First-principles data

gas-phase dissociative ionization e⁻ + WF5(NHMe) → WF5 + NHMe⁺ (rearranged) + 2 e⁻ by ωB97M-V//ωB97X-D3(BJ) (remark: not checked against measurements) -> thermochemical threshold at 0 K 9.07 eV
the gas-phase dissociative electron attachment e⁻ + tBu-amd → CH3C(N)NC(CH3)3⁻ + tBu, parent molecule: the neutral radical of the N,N'-di-tert-butylacetamidinato ligand by r2SCAN-D4//ωB97X-D3(BJ) (remark: not checked against measurements) -> thermochemical threshold at 0 K 0.61 eV
Pb–O bond scission on electron attachment to gas-phase PbO giving Pb⁻ and neutral O by PBE0-D3(BJ)//ωB97X-D3(BJ) (remark: not checked against measurements) -> thermochemical threshold at 0 K 3.28 eV
the gas-phase dissociative electron attachment e⁻ + Al(SiMe3)Cl → AlCl⁻ + SiMe3 by PBE0-D3(BJ)//ωB97X-D3(BJ) (remark: not checked against measurements) -> thermochemical threshold at 0 K 0.94 eV
the gas-phase ion-pair formation e⁻ + CH3 → CH2⁺ + H⁻ + e⁻ by B2GP-PLYP-D3(BJ)//ωB97X-D3(BJ) (remark: not checked against measurements) -> thermochemical threshold at 0 K 14.41 eV
electron-attachment-induced fragmentation of vapor-phase MoFCl₂ into MoFCl⁻ and neutral Cl by PBE0-D3(BJ)//ωB97X-D3(BJ) (remark: not checked against measurements) -> thermochemical threshold at 0 K 2.14 eV
the gas-phase dissociative electron attachment e⁻ + RhCl(OH) → RhCl⁻ + OH by ωB97M-V//ωB97X-D3(BJ) (remark: not checked against measurements; spin-contaminated) -> thermochemical threshold at 0 K 1.40 eV
gas-phase ion-pair formation e⁻ + MoMeF2 → MoF2⁻ + CH3⁺ + e⁻ by B2GP-PLYP-D3(BJ)//ωB97X-D3(BJ) (remark: not checked against measurements; a ground state's spin is unsure) -> thermochemical threshold at 0 K 11.02 eV
the gas-phase dissociative ionization e⁻ + PEt3 → PEt2 + C2H5⁺ + 2 e⁻ by PBE0-D3(BJ)//ωB97X-D3(BJ) (remark: not checked against measurements) -> thermochemical threshold at 0 K 11.04 eV
the gas-phase dissociative electron attachment e⁻ + As(CF3)2 → As(CF3)⁻ + CF3 by r2SCAN-D4//ωB97X-D3(BJ) (remark: not checked against measurements) -> thermochemical threshold at 0 K 0.64 eV
gas-phase dissociative ionization e⁻ + P(iPr)Cl2 → P(iPr)Cl⁺ + Cl + 2 e⁻ by ωB97M-V//ωB97X-D3(BJ) (remark: not checked against measurements) -> thermochemical threshold at 0 K 11.31 eV
the gas-phase dissociative electron attachment e⁻ + MoF2(OH) → MoF2⁻ + OH by PBE0-D3(BJ)//ωB97X-D3(BJ) (remark: not checked against measurements; a ground state's spin is unsure) -> thermochemical threshold at 0 K 2.96 eV
gas-phase dissociative ionization e⁻ + Hf(SiMe3)(OMe)3 → Hf(OMe)3⁺ + SiMe3 + 2 e⁻ by B2GP-PLYP-D3(BJ)//ωB97X-D3(BJ) (remark: not checked against measurements) -> thermochemical threshold at 0 K 8.77 eV
the gas-phase ion-pair formation e⁻ + MoCpCl → MoCl⁺ + Cp⁻ + e⁻ by ωB97M-V//ωB97X-D3(BJ) (remark: not checked against measurements) -> thermochemical threshold at 0 K 10.05 eV
the gas-phase dissociative ionization e⁻ + MnBr(CO)5 → MnBr(CO)4⁺ + CO + 2 e⁻ by PBE0-D3(BJ)//ωB97X-D3(BJ) (remark: not checked against measurements) -> thermochemical threshold at 0 K 9.18 eV
gas-phase ion-pair formation e⁻ + RhCp(C2H4)(CO) → RhCp(CO)⁻ + C2H4⁺ + e⁻ by ωB97M-V//ωB97X-D3(BJ) (remark: not checked against measurements) -> thermochemical threshold at 0 K 10.68 eV
dissociative ionization of gaseous C₂F₅I into CF₂ICF₂ + F⁺ + 2 e⁻ by electron impact, parent molecule: pentafluoroiodoethane by PBE0-D3(BJ)//ωB97X-D3(BJ) -> thermochemical threshold at 0 K 22.47 eV
gas-phase DEA reaction OsS₂ + e⁻ → OsS + S⁻ by PBE0-D3(BJ)//ωB97X-D3(BJ) (remark: not checked against measurements) -> thermochemical threshold at 0 K 2.85 eV
gas-phase electron-impact dissociative ionization e + GaO₂ → GaO⁺ + O + 2e by B2GP-PLYP-D3(BJ)//ωB97X-D3(BJ) (remark: not checked against measurements) -> thermochemical threshold at 0 K 13.01 eV
the gas-phase ion-pair formation e⁻ + GeHMeCl → GeHMe⁺ + Cl⁻ + e⁻ by CCSD(T)//ωB97X-D3(BJ) (remark: not checked against measurements) -> thermochemical threshold at 0 K 7.98 eV
gas-phase dissociative electron attachment e⁻ + GeMe3(SiH3) → GeMe3⁻ + SiH3 by r2SCAN-D4//ωB97X-D3(BJ) (remark: not checked against measurements) -> thermochemical threshold at 0 K 1.83 eV
gas-phase ion-pair dissociation e⁻ + IrI(CO) → Ir(CO)⁺ + I⁻ + e⁻ by CCSD(T)//ωB97X-D3(BJ) (remark: not checked against measurements; a ground state's spin is unsure) -> thermochemical threshold at 0 K 7.92 eV
gas-phase electron-impact dissociative ionization e + BHI → BH⁺ + I + 2e by ωB97M-V//ωB97X-D3(BJ) (remark: not checked against measurements) -> thermochemical threshold at 0 K 12.40 eV
the gas-phase dissociative ionization e⁻ + Ni(C2Me2)(CO)2 → Ni(C2Me2)(CO)⁺ + CO + 2 e⁻, C2Me2: 2-butyne by ωB97M-V//ωB97X-D3(BJ) (remark: not checked against measurements; far from the other functionals; the double hybrid and the other functionals disagree) -> thermochemical threshold at 0 K 7.92 eV
gas-phase dissociative ionization e⁻ + GaCl2(Me-amd) → GaCl(Me-amd) + Cl⁺ + 2 e⁻, Me-amd: N,N'-dimethylacetamidinato by PBE0-D3(BJ)//ωB97X-D3(BJ) (remark: not checked against measurements) -> thermochemical threshold at 0 K 17.43 eV
the gas-phase dissociative electron attachment e⁻ + AlH2(nPr) → AlH(nPr)⁻ + H by B2GP-PLYP-D3(BJ)//ωB97X-D3(BJ) (remark: not checked against measurements) -> thermochemical threshold at 0 K 2.61 eV
gas-phase dissociative ionization e⁻ + Zr(OMe)4 → Zr(OMe)3⁺ + OCH3 + 2 e⁻ by B2GP-PLYP-D3(BJ)//ωB97X-D3(BJ) (remark: not checked against measurements) -> thermochemical threshold at 0 K 10.73 eV
gas-phase dissociative electron attachment e⁻ + Hf(NMe2)2(OMe) → Hf(NMe2)(OMe) + NMe2⁻ by B2GP-PLYP-D3(BJ)//ωB97X-D3(BJ) (remark: not checked against measurements) -> thermochemical threshold at 0 K 3.29 eV
the gas-phase dissociative electron attachment e⁻ + NbO2F → NbO2⁻ + F by CCSD(T)//ωB97X-D3(BJ) (remark: not checked against measurements; some of this molecule's thresholds have a large triples correction) -> thermochemical threshold at 0 K 4.20 eV
the gas-phase ion-pair formation e⁻ + Si(O)Me → SiMe⁺ + O⁻ + e⁻ by r2SCAN-D4//ωB97X-D3(BJ) (remark: not checked against measurements) -> thermochemical threshold at 0 K 12.00 eV
electron-attachment-induced fragmentation of vapor-phase PtCl₄ into PtCl₃⁻ and neutral Cl by PBE0-D3(BJ)//ωB97X-D3(BJ) (remark: not checked against measurements) -> thermochemical threshold at 0 K -2.07 eV
gas-phase DEA reaction SiCl(NH₂)₃ + e⁻ → Si(NH₂)₃ + Cl⁻ by PBE0-D3(BJ)//ωB97X-D3(BJ) (remark: not checked against measurements) -> thermochemical threshold at 0 K 1.47 eV